{"formula": "hexagonal GaN", "case": "Mg–Mg complex (MgGa–MgGa), charge -1, spin 1/2, about Cs symmetry, nucleus: Ga with 4 N at 1.92 to 1.97 Å, 4.53 Å from the atom with the most spin, mean of 2 alike", "xc": "DD-PBE0 on HSE06 geometries", "⁶⁹Ga quadrupolar coupling constant CQ [MHz]": -8.28, "spin density integrated over the atom's Voronoi cell [electrons]": 0.001}
{"formula": "polar orthorhombic (Pca21) ZrO2 with Er on 6.25% of the cation sites and compensating vacancies on 1.56% of the O sites", "case": "(001) film at 0% biaxial strain, one quasi-random Zr30Er2O63 cell, uniform polarization reversal with oxygen crossing the cation planes, through Pbcm", "xc": "DFT (PBEsol)", "remark": "not checked against measurements", "ferroelectric switching barrier [meV per formula unit]": 139.7, "energy difference between the reversed and initial states at fixed dopant positions [meV per formula unit]": 2.2, "c-axis spontaneous polarization, half the polarization change on switching [μC cm⁻²]": 66.4}
{"formula": "rhombohedral Bi2Se3", "sg": "R-3m", "case": "interstitial Ar", "xc": "r2SCAN+rVV10 with HSE06 band edges", "remark": "the carriers may be the host's own; a charge may not be stable; a lower state may be missing; the guest may have taken a host atom's site; a further charge may be stable; this method missed its lab check", "highest thermodynamically stable charge state [e]": 2}
{"formula": "baddeleyite-type HfO2", "case": "Zr–Si complex (ZrHf–SiHf), charge +1, spin 1/2, about C1 symmetry, nucleus: O with 3 Hf at 2.07 to 2.18 Å and 1 O at 2.18 Å, with the most spin", "xc": "r2SCAN on HSE06 geometries", "electric quadrupole interaction constant eQV_zz/h of O-17 [MHz]": -6.81, "spin density integrated over the atom's Voronoi cell [electrons]": 0.478}
{"formula": "MoP", "sg": "P-6m2", "case": "substitutional Pt impurity at the P site (PtP)", "xc": "optB86b-vdW on r2SCAN geometries", "remark": "not checked against measurements", "dissolution energy of Pt with elemental bulk Pt and P as reference states [eV]": 2.98}
{"formula": "amorphous In-Ga-Zn oxide (In:Ga:Zn = 2:1:1)", "case": "In atom (bonded to 6 O at 2.10 to 2.36 Å), defect-free, quenched sample 8", "xc": "HSE06 on r2SCAN geometries", "remark": "such values missed their lab check, which had only other elements; a learned potential made the glass", "C_Q(¹¹⁵In) [MHz]": 139}
{"formula": "initially bare diamond(100), with symmetric dimers (2×1), then modified (added F: 4.0 per nm²)", "case": "recoil ejection of F from the surface, kick along the outward normal to the F atom, which has 1 F-C bond to the surface and is outermost, 1.01 nm² cell at 0 K, one trajectory after a recoil of 5.59 eV", "xc": "r2SCAN molecular dynamics", "potential energy gain after 7.6 fs [eV]": 1.72, "potential energy gain after 17.61 fs [eV]": 3.55, "potential energy gain after 31.84 fs [eV]": 4.45, "potential energy gain after 50.04 fs [eV]": 4.65}
{"formula": "amorphous InGaZnO_x (In/Ga/Zn molar ratio 5/1/3)", "case": "In atom (bonded to 6 O; 3.82 Å from the defect) at an O vacancy with one H 2.5 Å away (charge -1; as H on metal; the missing O was bonded to 3 In and 1 Zn; the metals nearest to the vacant site are In at 1.6 Å, In at 1.8 Å, Zn at 2.7 Å, In at 2.7 Å and In at 3.3 Å)", "xc": "r2SCAN meta-GGA", "remark": "such values missed their lab check, which had only other elements; a learned potential made the glass; metals trap two of the electrons, and in HSE06 such forms are almost never as stable as charge +1", "C_Q(¹¹⁵In) [MHz]": -41, "asymmetry parameter η of the electric field gradient tensor": 0.82}
{"formula": "a single Cu adatom on Ta(110) with Mn in a quarter of its top layer", "xc": "DFT (PBEsol)", "remark": "not checked against measurements; the clean slab's structure differs between functionals; the added element's arrangement is assumed", "exchange-mechanism migration barrier of the adatom at the surface [eV]": 0.926}
{"formula": "3C-CSi", "sg": "F-43m", "case": "substitutional Rh impurity at the Si site (RhSi), 3C polytype, charge -1, spin 1, about Cs symmetry, nucleus: Rh with 4 C at 2.02 Å, part of the defect and with the most spin", "xc": "HSE06 hybrid DFT", "remark": "transition-metal guests' couplings missed their lab check; the ground state is unsure; the orbital term is left out, and may be large", "isotropic hyperfine constant a_iso of rhodium-103 [MHz]": 14.0, "anisotropic ¹⁰³Rh hyperfine constant b (A∥ = a + 2b) [MHz]": 2.07}
{"formula": "bare zinc-blende ZnS(110)", "case": "surface Zn atom (bonded to 3 S, and to Cl of the adsorbate; 0.3 Å below the adsorbate-free surface's top heavy atom) beside intact adsorbed HfCl4, coverage 0.82 per nm²", "xc": "r2SCAN ΔSCF on r2SCAN+rVV10 geometries", "remark": "its lab check passed, but had no case like this; its calibration, in a metal, may not carry over", "Zn 2p3/2 binding energy (referenced to the vacuum level of the adsorbate-free surface, calibrated to one measured line) [eV]": 1027.22}
{"formula": "near-interfacial V_O defect containing 2 added H atoms, a-HfO2 on a-SiO2", "case": "5.5 Å into the amorphous SiO2 from interface 1", "xc": "HSE06 hybrid DFT", "remark": "one site in one model; the passivant doesn't stay bonded at the defect; its depth differs with its charge", "total spin magnetization in charge state +3 [μB]": 1, "largest Hirshfeld-projected spin on any one atom, an Si atom, charge state +3 [μB]": 0.54}
{"formula": "(101) surface of α-cristobalite SiO2 with a single-silanol density of 4.9 nm⁻²", "case": "C atom (in a molecule with no bond to the surface; bonded to 3 H and Si; one of 3 alike) of intact adsorbed SiMe3(OH), coverage 0.61 per nm²", "xc": "r2SCAN ΔSCF on r2SCAN+rVV10 geometries", "remark": "its lab check passed, but had no case like this", "C 1s binding energy (referenced to the vacuum level of the adsorbate-free surface, calibrated to one measured line) [eV]": 289.96}
{"formula": "amorphous indium-zinc oxide (1:3 In:Zn)", "case": "Zn atom (neighbours O at 1.95, 1.95, 2.00 and 2.10 Å; nearest metal Zn at 2.86 Å; 2.65 Å from the defect) at an O vacancy (charge +2; the missing O was bonded to 2 In and 1 Zn; nearest metals In at 2.4 Å, In at 2.4 Å, Zn at 2.7 Å, Zn at 3.0 Å and Zn at 3.4 Å)", "xc": "r2SCAN meta-GGA", "remark": "such values missed their lab check; a learned potential made the glass", "⁶⁷Zn NMR quadrupolar coupling parameter C_Q [MHz]": 19.5, "asymmetry parameter η of the electric field gradient tensor": 0.82}
{"formula": "H interstitial close to the Si(001)/HfO2 interface", "case": "0.1 Å into the amorphous HfO2 from interface 2, the lower (001) face of Si against HfO2, bonded to 2 Si at charge +1, bonded to 1 Si at charge -1", "xc": "HSE06 hybrid DFT", "remark": "one site in one model; a metastable level; its rebonding leaves an atom further out short of a bond; this method missed its lab check; includes rebonding", "vertical (Franck–Condon) transition level from charge state 0 to +1, above EV of Si [eV]": 0.07, "Franck-Condon shift in the final state of the 0 → +1 charge transition [eV]": 0.63, "mass-weighted structural difference between the equilibrium geometries in charge states +1 and 0 [amu^½ Å]": 10.7}
{"formula": "Bi_W substitutional defect in amorphous W4N", "case": "mean over sites", "xc": "r2SCAN meta-GGA", "remark": "not checked against measurements; a learned potential made the glass; only 1 site gave a value; sites were chosen for an easy hop of the host's atom", "activation barrier for a jump into an adjacent vacant W site [eV]": 0.37, "relative activation energy for vacancy hopping vs W (barrier difference less binding) [eV]": -2.38}
{"formula": "GaF3(01-12) (6-fold coordinated site)", "case": "reaction Ga* + TMEDA(g) → Ga(TMEDA)* (TMEDA = tetramethylethylenediamine) at a top Ga atom (originally bonded to 6 F), 2.01 nm² cell", "xc": "ωB97M-V//r2SCAN+rVV10", "remark": "not checked against measurements", "energy of reaction for ligand uptake [eV]": -3.32}
{"formula": "Cl-terminated Ge(001)-(2×1)", "case": "reaction AsH3(g) + Cl* → AsH2* + HCl(g) (exchange with a surface group; the two bonds swap partners) at a surface Ge atom, 2.56 nm² cell", "xc": "rev-vdW-DF2//r2SCAN+rVV10", "remark": "not checked against measurements", "adsorption energy before reaction (negative if bound) [eV]": -0.13, "reaction energy after desorption of the gaseous product, relative to the separated reactants [eV]": -0.09, "reaction energy from separated reactants to adsorbed products, before desorption [eV]": -0.13, "desorption energy of the gaseous product [eV]": 0.04}
{"formula": "gas-phase dissociative ionization e⁻ + CoCp(py) → Co(py) + Cp⁺ + 2 e⁻", "case": "py: pyridine", "xc": "B2GP-PLYP-D3(BJ)//ωB97X-D3(BJ)", "remark": "not checked against measurements", "0 K thermochemical threshold energy [eV]": 12.21}
{"formula": "wurtzite AlN", "case": "vacancy–Si complex (VAl–SiAl), charge +1, spin 3/2, about C1 symmetry, nucleus: N with 3 Al at 1.87 to 1.89 Å, 3.52 Å from the atom with the most spin, mean of 2 alike", "xc": "DD-PBE0 on HSE06 geometries", "remark": "the ground state is unsure", "isotropic part of the nitrogen-14 hyperfine tensor [MHz]": 8.96, "axial part b of the ¹⁴N hyperfine interaction (A∥ = a_iso + 2b) [MHz]": 12.4, "CQ(¹⁴N) [MHz]": 5.50, "spin density integrated over the atom's Voronoi cell [electrons]": 0.823}
{"formula": "amorphous indium-gallium oxide (2:1 In:Ga)", "case": "Ga atom (bonded to 4 O; 3.43 Å from the defect) at interstitial H (charge -1; as H on metal; nearest metals Ga at 1.6 Å, In at 2.1 Å, Ga at 3.0 Å, Ga at 3.1 Å and Ga at 3.4 Å)", "xc": "r2SCAN meta-GGA", "remark": "not checked against measurements; a learned potential made the glass; usually not the lowest form at this charge; without the cell's charged background, about 0.2 eV higher per unit of positive charge; with the core hole its sign may differ", "initial-state Ga 1s binding energy relative to the average for gallium in the defect-free film [eV]": 0.11, "initial-state ΔBE(Ga 1s) vs. the same atom without the defect [eV]": 0.06}
{"formula": "tetragonal perovskite barium metatitanate", "case": "K at the Ti position", "xc": "r2SCAN meta-GGA", "remark": "the perfect host is probably unstable at 0 K", "K–O nearest-neighbour bond length for charge +1 [Å]": 2.38, "distance of the K atom from the lattice site, charge +1 [Å]": 0.46, "K–O nearest-neighbour bond length for charge -3 [Å]": 2.27, "distance of the K atom from the lattice site, charge -3 [Å]": 0.06}
{"formula": "alpha-Al2O3", "case": "Cu–N complex (Cu_{i}–N_{O}), charge +1, C1 symmetry", "xc": "HSE06 at r2SCAN's lattice", "average N–Al bond length (2 bonds of the defect N, 80-site supercell, single k-point) [Å]": 1.900}
{"formula": "Cu(111) (clean surface)", "case": "Zr atom (bonded to 4 N, and to Cu of the surface) of intact adsorbed Zr(NMe2)4, coverage 0.67 per nm²", "xc": "r2SCAN ΔSCF on r2SCAN+rVV10 geometries", "remark": "not checked against measurements; less sure for a transition metal in a compound", "core-level Zr 3d5/2 binding-energy shift (relative to Zr bonded to 4 N in gaseous Zr(NMe2)4, after adding the adsorbate-free surface's work function) [eV]": 0.03, "initial-state part of the Zr 3d5/2 shift (relative to Zr bonded to 4 N in gaseous Zr(NMe2)4, after adding the adsorbate-free surface's work function) [eV]": 2.01, "final-state (screening) part of the Zr 3d5/2 shift (relative to Zr bonded to 4 N in gaseous Zr(NMe2)4, after adding the adsorbate-free surface's work function) [eV]": -1.98}